Calculations on a neutral missing indium atom (V$_\text{In}$) (14-fold site) in SrMg$_4$In$_8$ intermetallic (C2/m, No. 12) (simulation box of 26 atoms) with r2SCAN yield a mean outward shift of the defect site's first shell of neighbours of -0.057 Å and a largest shift of a host atom of 0.233 Å.
With r2SCAN, we obtain for a neutral Au vacancy in Ti3Ru2Au (P4/mmm) (24-atom cell) a mean outward shift of the defect site's first shell of neighbours of -0.036 Å and a largest shift of a host atom of 0.061 Å.
Calculations on a neutral missing tellurium atom (V$_\text{Te}$) (site 1 of 4) in Zn$_4$CdSeTe$_4$ (Cm, No. 8) (simulation box of 30 atoms) with HSE06 yield a mean outward shift of the defect site's first shell of neighbours of -0.119 Å and a largest shift of a host atom of 1.085 Å.
Calculations on a neutral tin antisite on the tellurium site (Sn$_\text{Te}$) (5-fold site) in cesium lead tin telluride (Cs$_2$PbSn$_2$Te$_4$) (C2/m, No. 12) (simulation box of 27 atoms) with HSE06 yield a mean outward shift of the defect site's first shell of neighbours of -0.029 Å and a largest shift of a host atom of 0.084 Å.
Calculations on a neutral Sr vacancy (site 2 of 2) in Sr2NiCu (R3m) (28-atom cell) with r2SCAN yield a mean outward shift of the defect site's first shell of neighbours of 0.010 Å and a largest shift of a host atom of 0.070 Å.
Calculations on a neutral platinum antisite on the tungsten site (Pt$_\text{W}$) in W$_2$Mo$_7$Pt$_3$ intermetallic (Pm, No. 6) (simulation box of 24 atoms) with PBEsol yield a mean outward shift of the defect site's first shell of neighbours of -0.005 Å and a largest shift of a host atom of 0.051 Å.
Calculations on a neutral arsenic antisite on the indium site (As$_\text{In}$) (next to 2 As and 2 P) in Ga$_4$In$_2$P$_3$As$_3$ (P1, No. 1) (simulation box of 24 atoms) with r2SCAN yield a mean outward shift of the defect site's first shell of neighbours of -0.012 Å and a largest shift of a host atom of 0.231 Å.
With r2SCAN, we obtain for a neutral missing scandium atom (V$_\text{Sc}$) (14-fold site) in Sc$_3$Cu intermetallic (Immm, No. 71) (simulation box of 36 atoms) a mean outward shift of the defect site's first shell of neighbours of -0.021 Å and a largest shift of a host atom of 0.463 Å.
Calculations on a neutral silver antisite on the gold site (Ag$_\text{Au}$) in SrAu$_3$Ag$_2$ intermetallic (P6/mmm, No. 191) (simulation box of 36 atoms) with r2SCAN yield a mean outward shift of the defect site's first shell of neighbours of -0.009 Å and a largest shift of a host atom of 0.039 Å.
With r2SCAN, we obtain for a neutral missing radium atom (V$_\text{Ra}$) in radium lanthanum osmium oxide (Ra$_2$LaOsO$_6$) (Fm-3m, No. 225) (simulation box of 30 atoms) (remark: not the ground state) a mean outward shift of the defect site's first shell of neighbours of 0.079 Å and a largest shift of a host atom of 0.120 Å.
With r2SCAN, we obtain for a neutral chromium antisite on the arsenic site (Cr$_\text{As}$) (next to 3 Cr and 6 Ti) in titanium chromium arsenide (TiCrAs) (P-62m, No. 189) (simulation box of 27 atoms) a mean outward shift of the defect site's first shell of neighbours of -0.027 Å and a largest shift of a host atom of 0.215 Å.
Calculations on a neutral missing oxygen atom (V$_\text{O}$) (2-fold site) in AlLiSi$_2$O$_6$ (C222, No. 21) (simulation box of 40 atoms) with HSE06 yield a mean outward shift of the defect site's first shell of neighbours of -0.268 Å and a largest shift of a host atom of 0.270 Å.
With r2SCAN, we obtain for a neutral indium antisite on the yttrium site (In$_\text{Y}$) in yttrium indium nitride (YIn$_3$N$_4$) (Pm-3m, No. 221) (simulation box of 32 atoms) a mean outward shift of the defect site's first shell of neighbours of -0.042 Å and a largest shift of a host atom of 0.042 Å.
Calculations on a neutral missing selenium atom (V$_\text{Se}$) in ordered CdSe$_{0.8}$Te$_{0.2}$ (I-4, No. 82) (simulation box of 30 atoms) with r2SCAN yield a mean outward shift of the defect site's first shell of neighbours of -0.314 Å and a largest shift of a host atom of 0.704 Å.
Calculations on a neutral missing niobium atom (V$_\text{Nb}$) in Nb$_2$CuZn$_3$ intermetallic (P6$_3$/mmc, No. 194) (simulation box of 36 atoms) with r2SCAN yield a mean outward shift of the defect site's first shell of neighbours of -0.003 Å and a largest shift of a host atom of 0.067 Å.
Calculations on a neutral missing uranium atom (V$_\text{U}$) in UCu$_5$ intermetallic (F-43m, No. 216) (simulation box of 24 atoms) with PBEsol yield a mean outward shift of the defect site's first shell of neighbours of -0.034 Å and a largest shift of a host atom of 0.045 Å.
Calculations on a neutral missing lanthanum atom (V$_\text{La}$) in lanthanum platinum copper silicide (La$_2$Pt$_4$CuSi$_3$) (C222, No. 21) (simulation box of 40 atoms) with PBEsol yield a mean outward shift of the defect site's first shell of neighbours of -0.021 Å and a largest shift of a host atom of 0.089 Å.
Calculations on a neutral missing hafnium atom (V$_\text{Hf}$) (site 1 of 3) in TiHf$_3$S$_2$Se$_6$ (P3m1, No. 156) (simulation box of 48 atoms) with r²SCAN+D3(BJ) yield a mean outward shift of the defect site's first shell of neighbours of -0.047 Å and a largest shift of a host atom of 0.111 Å.
With r2SCAN, we obtain for a neutral rhodium antisite on the phosphorus site (Rh$_\text{P}$) (9-fold site) in tantalum rhodium phosphide (TaRhP) (P31m, No. 157) (simulation box of 27 atoms) a mean outward shift of the defect site's first shell of neighbours of 0.029 Å and a largest shift of a host atom of 0.062 Å.
With r2SCAN, we obtain for a neutral Hf vacancy in LaHfGe3 (P63/mmc) (30-atom cell) a mean outward shift of the defect site's first shell of neighbours of -0.141 Å and a largest shift of a host atom of 0.195 Å.
With r2SCAN, we obtain for a neutral Mn vacancy in MnIr7 (I4/mmm) (32-atom cell) a mean outward shift of the defect site's first shell of neighbours of -0.039 Å and a largest shift of a host atom of 0.040 Å.
With r2SCAN, we obtain for a neutral missing magnesium atom (V$_\text{Mg}$) in Mg$_3$Y intermetallic (Pm-3m, No. 221) (simulation box of 32 atoms) a mean outward shift of the defect site's first shell of neighbours of 0.000 Å and a largest shift of a host atom of 0.150 Å.
With r2SCAN, we obtain for a neutral missing oxygen atom (V$_\text{O}$) in LaMgNO (Pca2$_1$, No. 29) (simulation box of 32 atoms) a mean outward shift of the defect site's first shell of neighbours of -0.017 Å and a largest shift of a host atom of 0.076 Å.
Calculations on a neutral titanium antisite on the zinc site (Ti$_\text{Zn}$) in zinc titanium fluoride (ZnTiF$_6$) (Fm-3m, No. 225) (simulation box of 32 atoms) with r2SCAN yield a mean outward shift of the defect site's first shell of neighbours of -0.059 Å and a largest shift of a host atom of 0.059 Å.
Calculations on a neutral missing cesium atom (V$_\text{Cs}$) in CsPO$_3$ (Pnma, No. 62) (simulation box of 40 atoms) with r2SCAN yield a mean outward shift of the defect site's first shell of neighbours of 0.208 Å and a largest shift of a host atom of 0.396 Å.
Calculations on a neutral missing antimony atom (V$_\text{Sb}$) (site 7 of 8) in indium gallium aluminum antimonide (InGa$_6$AlSb$_8$) (P1, No. 1) (simulation box of 32 atoms) with r2SCAN yield a mean outward shift of the defect site's first shell of neighbours of -0.303 Å and a largest shift of a host atom of 1.296 Å.
Calculations on a neutral missing bromine atom (V$_\text{Br}$) in AuBa$_2$O$_2$Br (R-3m, No. 166) (simulation box of 24 atoms) with HSE06 yield a mean outward shift of the defect site's first shell of neighbours of -0.004 Å and a largest shift of a host atom of 0.009 Å.
Calculations on a neutral missing magnesium atom (V$_\text{Mg}$) (next to 1 Ca, 5 Mg and 4 Rh) in CaMg$_8$Rh$_4$ intermetallic (C2/m, No. 12) (simulation box of 26 atoms) with r2SCAN yield a mean outward shift of the defect site's first shell of neighbours of -0.087 Å and a largest shift of a host atom of 1.804 Å.
Calculations on a neutral missing tungsten atom (V$_\text{W}$) in Nb$_3$W intermetallic (R-3m, No. 166) (simulation box of 32 atoms) with r2SCAN yield a mean outward shift of the defect site's first shell of neighbours of -0.062 Å and a largest shift of a host atom of 0.098 Å.
Calculations on a neutral Cu vacancy (site 4 of 5) in NiAgCu5 (I4mm) (35-atom cell) with r2SCAN yield a mean outward shift of the defect site's first shell of neighbours of -0.019 Å and a largest shift of a host atom of 0.056 Å.
With r2SCAN, we obtain for a neutral Pt-on-In antisite in V6PtIn (Pm-3) (32-atom cell) a mean outward shift of the defect site's first shell of neighbours of -0.057 Å and a largest shift of a host atom of 0.061 Å.
Calculations on a neutral W vacancy in Zr3WC4 (R-3m) (32-atom cell) with r2SCAN yield a mean outward shift of the defect site's first shell of neighbours of 0.095 Å and a largest shift of a host atom of 0.105 Å.